DFT results

monoclinic HfO2, C interstitial defect (C_i), charge +1, spin 1/2, about C1 symmetry, nucleus: O with 4 Hf at 2.08 to 2.24 Å, 2.54 Å from the atom with the most spin
functional: PBEsol on HSE06 geometries
Fermi contact hyperfine coupling a_iso of ¹⁷O: -16.1 MHz
anisotropic ¹⁷O hyperfine coupling constant b (A∥ = a + 2b): -3.21 MHz
¹⁷O CQ: -0.98 MHz
net unpaired spin inside the atomic Voronoi polyhedron: 0.023 electrons

quartz (SiO2) [P3_221], substitutional As impurity at the O site (AsO), N↑ − N↓ equivalent to 0 μB at q = +3 and 1 μB at q = +2
functional: DFT (r2SCAN)
remark: it has rearranged away from the named sites; an unsure charge correction; a lower state was found; such values missed their lab check
full width at half maximum of the emission band at 0 K for electron capture at charge +3: 0.60 eV

ZB GaAs, substitutional S impurity at the As site (SAs), q = +1
functional: DFT (r2SCAN)
remark: such values missed their lab check; one k-point can split like atoms by about 0.3 eV
initial-state EB(defective) − EB(pristine) for As 3d, averaged over 11 atoms 4.0 Å from the defect center: 0.28 eV

reaction Ga(SiCl3)Cl2(g) + e⁻ → GaCl2(g) + SiCl3⁻(g)
functional: PBE0-D3(BJ)//ωB97X-D3(BJ)
remark: not checked against measurements
thermodynamic threshold (T = 0 K): -0.04 eV